DFT results

crystal	space group	method	net magnetic moment [μB/atom]
Mn4O9P2	No. 62	PBEsol+U	1.33